## amorphous In-Ga-Zn-O (In:Ga:Zn = 3:1:1), In atom (bonded to 5 O and 1 H; to 5 O without the defect; 1.98 Å from the defect) at interstitial H (charge -1; as H on metal; nearest metals Zn at 1.6 Å, In at 2.0 Å, In at 2.7 Å, Ga at 3.1 Å and In at 3.4 Å)
LAK on r2SCAN geometries results
remark: such values missed their lab check, which had only other elements; a learned potential made the glass; usually not the lowest form at this charge
quadrupole coupling C_Q of ¹¹⁵In: -178 MHz

## amorphous In-Ga oxide (In:Ga = 2:1), In atom (bonded to 6 O at 2.08 to 2.44 Å) (the higher in coupling of 2 such), defect-free, quenched sample 6
HSE06 on r2SCAN geometries results
remark: such values missed their lab check, which had only other elements; a learned potential made the glass; the sign means little, as η is near 1
quadrupole coupling C_Q of ¹¹⁵In: 297 MHz

## amorphous In-Zn oxide (In:Zn = 2:1), In atom (bonded to 5 O at 2.06 to 2.24 Å) (the lower in coupling of 2 such), defect-free, quenched sample 8
HSE06 on r2SCAN geometries results
remark: such values missed their lab check, which had only other elements; a learned potential made the glass
quadrupole coupling C_Q of ¹¹⁵In: -172 MHz

## amorphous In-Ga-Zn-O (In:Ga:Zn = 5:1:3), In atom (bonded to 6 O; 3.64 Å from the defect) at an O vacancy with one H 3.7 Å away (charge +1; as H on metal; the missing O was bonded to 3 In and 1 Zn; the metals nearest to the vacant site are Zn at 1.6 Å, In at 2.1 Å, In at 2.6 Å, Zn at 3.0 Å and In at 3.0 Å)
r2SCAN meta-GGA results
remark: such values missed their lab check, which had only other elements; a learned potential made the glass
quadrupole coupling C_Q of ¹¹⁵In: 206 MHz
field-gradient asymmetry η: 0.73

## amorphous In-Zn oxide (In:Zn = 5:1), In atom (bonded to 5 O; 3.18 Å from the defect) at an O vacancy holding one H (charge -1; as H on metal; the missing O was bonded to 3 In; nearest metals In at 1.7 Å, In at 1.9 Å, In at 2.3 Å, Zn at 3.0 Å and In at 3.8 Å)
r2SCAN meta-GGA results
remark: such values missed their lab check, which had only other elements; a learned potential made the glass; it may ionize in a larger cell; metals trap two of the electrons, and in HSE06 such forms are almost never as stable as charge +1
quadrupole coupling C_Q of ¹¹⁵In: 237 MHz
field-gradient asymmetry η: 0.76

## amorphous In-Ga-Zn-O (In:Ga:Zn = 1:4:1), In atom (with a share of the trapped electrons; neighbours O at 2.17, 2.19, 2.29 and 2.32 Å; nearest metal Zn at 2.57 Å; 4.3 Å from the defect) at interstitial H (charge -1; as a hydroxyl; nearest metals Zn at 2.3 Å, Ga at 2.3 Å, In at 2.5 Å, Ga at 2.8 Å and Ga at 3.0 Å)
r2SCAN meta-GGA results
remark: such values missed their lab check, which had only other elements; a learned potential made the glass; metals trap two of the electrons, and in HSE06 such forms are almost never as stable as charge +1
quadrupole coupling C_Q of ¹¹⁵In: 395 MHz
field-gradient asymmetry η: 0.30

## a-InGaO (In:Ga = 1:2), In atom (bonded to 5 O at 2.10 to 2.22 Å), defect-free quenched configuration #5
HSE06 on r2SCAN geometries results
remark: such values missed their lab check, which had only other elements; a learned potential made the glass
quadrupole coupling C_Q of ¹¹⁵In: 203 MHz

## amorphous In-Ga-Zn oxide (In:Ga:Zn = 4:1:1), In atom (bonded to 5 O; to 6 O without the defect; 2.80 Å from the defect) at an O vacancy holding two H (charge 0; as two H on metals; the missing O was bonded to 3 In and 1 Zn; nearest metals In at 2.2 Å, Zn at 2.2 Å, In at 2.3 Å, In at 2.5 Å and Ga at 3.2 Å)
LAK on r2SCAN geometries results
remark: such values missed their lab check, which had only other elements; a learned potential made the glass
quadrupole coupling C_Q of ¹¹⁵In: 294 MHz

## a-InGaZnO₄ (cooling rate 3 K/ps), In atom (bonded to 4 O and 1 H; to 5 O without the defect; 1.94 Å from the defect) at interstitial H (charge -1; as H on metal; nearest metals Ga at 1.8 Å, In at 1.9 Å, Ga at 2.6 Å, In at 2.8 Å and Zn at 3.5 Å)
LAK on r2SCAN geometries results
remark: such values missed their lab check, which had only other elements; a learned potential made the glass; usually not the lowest form at this charge; includes a lasting rearrangement of the glass
quadrupole coupling C_Q of ¹¹⁵In: 218 MHz

## amorphous In-Ga-Zn-O (In:Ga:Zn = 2:1:3), In atom (bonded to 5 O; 2.83 Å from the defect) at interstitial H (charge -1; as a hydroxyl; nearest metals Zn at 2.4 Å, Zn at 2.5 Å, Ga at 2.5 Å, In at 2.8 Å and Ga at 3.0 Å)
LAK on r2SCAN geometries results
remark: such values missed their lab check, which had only other elements; a learned potential made the glass; metals trap two of the electrons, and in HSE06 such forms are almost never as stable as charge +1; includes a lasting rearrangement of the glass
quadrupole coupling C_Q of ¹¹⁵In: 326 MHz

## amorphous In-Ga-Zn-O (In:Ga:Zn = 3:2:1), In atom (bonded to 5 O and 1 H; to 5 O without the defect; 2.17 Å from the defect) at interstitial H (charge -1; as H on metal; nearest metals In at 1.9 Å, In at 2.2 Å, In at 2.7 Å, In at 2.8 Å and Ga at 2.9 Å)
r2SCAN meta-GGA results
remark: such values missed their lab check, which had only other elements; a learned potential made the glass; usually not the lowest form at this charge
quadrupole coupling C_Q of ¹¹⁵In: -188 MHz
field-gradient asymmetry η: 0.81

## amorphous In-Zn oxide (In:Zn = 1:1), In atom (bonded to 6 O; 2.65 Å from the defect) at interstitial H (charge -1; as H on metal; nearest metals In at 1.9 Å, In at 2.0 Å, In at 2.6 Å, In at 3.2 Å and In at 3.5 Å)
LAK on r2SCAN geometries results
remark: such values missed their lab check, which had only other elements; a learned potential made the glass; usually not the lowest form at this charge
quadrupole coupling C_Q of ¹¹⁵In: -90 MHz

## amorphous In-Ga-Zn-O (In:Ga:Zn = 1:1:2), In atom (neighbours O at 2.05, 2.11, 2.17, 2.25, 2.27 and 2.55 Å; nearest metal Zn at 3.14 Å; 2.74 Å from the defect) at interstitial H (charge +1; as a hydroxyl; nearest metals Zn at 2.4 Å, In at 2.6 Å, In at 2.7 Å, Zn at 2.9 Å and Zn at 3.0 Å)
HSE06 on r2SCAN geometries results
remark: such values missed their lab check, which had only other elements; a learned potential made the glass
quadrupole coupling C_Q of ¹¹⁵In: -356 MHz
field-gradient asymmetry η: 0.83

## amorphous In-Ga-Zn-O (In:Ga:Zn = 1:3:6), In atom (bonded to 6 O; 3.40 Å from the defect) at interstitial H (charge -1; as a hydroxyl; nearest metals Ga at 2.5 Å, Zn at 2.7 Å, Ga at 2.8 Å, Zn at 2.9 Å and In at 2.9 Å)
HSE06 on r2SCAN geometries results
remark: such values missed their lab check, which had only other elements; a learned potential made the glass; metals trap two of the electrons, and in HSE06 such forms are almost never as stable as charge +1; includes a lasting rearrangement of the glass; the sign means little, as η is near 1
quadrupole coupling C_Q of ¹¹⁵In: 92 MHz

## amorphous In-Ga-Zn-O (In:Ga:Zn = 1:2:1), In atom (bonded to 4 O and 1 H; to 5 O without the defect; 1.80 Å from the defect) at an O vacancy holding two H (charge 0; as two H on metals; the missing O was bonded to 1 In, 1 Ga and 1 Zn; nearest metals Zn at 1.8 Å, Ga at 2.1 Å, In at 2.6 Å, Ga at 3.1 Å and Ga at 3.2 Å)
r2SCAN meta-GGA results
remark: such values missed their lab check, which had only other elements; a learned potential made the glass
quadrupole coupling C_Q of ¹¹⁵In: -235 MHz
field-gradient asymmetry η: 0.82

## amorphous In-Ga-Zn-O (In:Ga:Zn = 5:1:6), In atom (bonded to 6 O; 2.54 Å from the defect) at interstitial H (charge +1; as a hydroxyl; nearest metals Zn at 2.2 Å, In at 2.5 Å, Zn at 2.5 Å, In at 2.5 Å and In at 2.6 Å)
LAK on r2SCAN geometries results
remark: such values missed their lab check, which had only other elements; a learned potential made the glass
quadrupole coupling C_Q of ¹¹⁵In: 152 MHz

## a-InGaO (In:Ga = 3:1), In atom (bonded to 5 O; to 6 O without the defect; 2.82 Å from the defect) at an O vacancy (charge +2; the missing O was bonded to 3 In and 1 Ga; nearest metals Ga at 2.0 Å, In at 2.3 Å, In at 2.7 Å, In at 2.8 Å and In at 3.1 Å)
r2SCAN meta-GGA results
remark: such values missed their lab check, which had only other elements; a learned potential made the glass
quadrupole coupling C_Q of ¹¹⁵In: -333 MHz
field-gradient asymmetry η: 0.84

## amorphous In-Ga-Zn-O (In:Ga:Zn = 2:1:1), In atom (bonded to 5 O; 3.11 Å from the defect) at an O vacancy holding one H (charge +1; as H on metal; the missing O was bonded to 3 In; nearest metals In at 1.9 Å, In at 2.1 Å, In at 2.3 Å, In at 3.1 Å and Ga at 3.3 Å)
HSE06 on r2SCAN geometries results
remark: such values missed their lab check, which had only other elements; a learned potential made the glass
quadrupole coupling C_Q of ¹¹⁵In: -123 MHz

## amorphous In-Ga-Zn-O (In:Ga:Zn = 10:1:1), In atom (with a share of the trapped electrons; neighbours O at 2.19, 2.23, 2.27 and 2.29 Å; nearest metal In at 3.10 Å; 3.23 Å from the defect) at interstitial H (charge -1; as a hydroxyl; nearest metals In at 2.7 Å, In at 2.8 Å, Zn at 2.9 Å, In at 3.2 Å and In at 3.3 Å)
r2SCAN meta-GGA results
remark: such values missed their lab check, which had only other elements; a learned potential made the glass; it may ionize in a larger cell; metals trap two of the electrons, and in HSE06 such forms are almost never as stable as charge +1
quadrupole coupling C_Q of ¹¹⁵In: 265 MHz
field-gradient asymmetry η: 0.60

## amorphous In-Ga oxide (In:Ga = 1:1), In atom (bonded to 5 O at 2.05 to 2.48 Å), defect-free, quenched sample 7
r2SCAN meta-GGA results
remark: such values missed their lab check, which had only other elements; a learned potential made the glass
quadrupole coupling C_Q of ¹¹⁵In: 218 MHz
field-gradient asymmetry η: 0.70

## a-InZnO (In:Zn = 1:2), In atom (bonded to 5 O; 3.59 Å from the defect) at an O vacancy holding two H (charge 0; as two H on metals; the missing O was bonded to 1 In and 3 Zn; nearest metals Zn at 1.9 Å, Zn at 2.0 Å, In at 2.1 Å, Zn at 2.7 Å and Zn at 2.9 Å)
r2SCAN meta-GGA results
remark: such values missed their lab check, which had only other elements; a learned potential made the glass
quadrupole coupling C_Q of ¹¹⁵In: 194 MHz
field-gradient asymmetry η: 0.22

## amorphous In-Ga-Zn-O (In:Ga:Zn = 2:1:2), In atom (with a share of the trapped electrons; neighbours O at 2.06, 2.22, 2.22 and 2.25 Å; nearest metal In at 2.84 Å; 2.06 Å from the defect) at an O vacancy with one H 2.9 Å away (charge -1; as H on metal; the missing O was bonded to 2 Ga and 1 Zn; the metals nearest to the vacant site are In at 2.1 Å, In at 2.1 Å, Zn at 2.2 Å, Zn at 3.3 Å and Ga at 3.4 Å)
r2SCAN meta-GGA results
remark: such values missed their lab check, which had only other elements; a learned potential made the glass; it may ionize in a larger cell; metals trap two of the electrons, and in HSE06 such forms are almost never as stable as charge +1; includes a lasting rearrangement of the glass
quadrupole coupling C_Q of ¹¹⁵In: -192 MHz
field-gradient asymmetry η: 0.39

## amorphous In-Ga-Zn-O (In:Ga:Zn = 3:1:2), In atom (bonded to 5 O; to 6 O without the defect; 3.72 Å from the defect) at an O vacancy with one H 2.0 Å away (charge -1; as H on metal; the missing O was bonded to 3 In; the metals nearest to the vacant site are In at 1.7 Å, In at 1.7 Å, In at 2.2 Å, Ga at 3.6 Å and Ga at 3.6 Å)
HSE06 on r2SCAN geometries results
remark: such values missed their lab check, which had only other elements; a learned potential made the glass; metals trap two of the electrons, and in HSE06 such forms are almost never as stable as charge +1
quadrupole coupling C_Q of ¹¹⁵In: -351 MHz

## a-InGaO (In:Ga = 1:5), In atom (bonded to 5 O; 3.54 Å from the defect) at interstitial H (charge -1; as a hydroxyl; nearest metals Ga at 2.3 Å, Ga at 2.7 Å, Ga at 2.7 Å, Ga at 2.7 Å and In at 2.8 Å)
HSE06 on r2SCAN geometries results
remark: such values missed their lab check, which had only other elements; a learned potential made the glass; metals trap two of the electrons, and in HSE06 such forms are almost never as stable as charge +1; includes a lasting rearrangement of the glass
quadrupole coupling C_Q of ¹¹⁵In: -215 MHz

## amorphous In₂O₃, In atom (bonded to 6 O at 2.04 to 2.53 Å), defect-free quenched configuration #6
HSE06 on r2SCAN geometries results
remark: such values missed their lab check, which had only other elements; a learned potential made the glass; the sign means little, as η is near 1
quadrupole coupling C_Q of ¹¹⁵In: 218 MHz

## amorphous In-Ga-Zn-O (In:Ga:Zn = 2:3:1), In atom (bonded to 4 O and 1 H; to 6 O without the defect; 2.26 Å from the defect) at an O vacancy holding two H (charge +2; as one H on metal and a hydroxyl; the missing O was bonded to 2 In and 2 Ga; nearest metals Ga at 1.9 Å, Ga at 2.4 Å, In at 2.5 Å, In at 3.0 Å and In at 3.4 Å)
LAK on r2SCAN geometries results
remark: such values missed their lab check, which had only other elements; a learned potential made the glass
quadrupole coupling C_Q of ¹¹⁵In: -134 MHz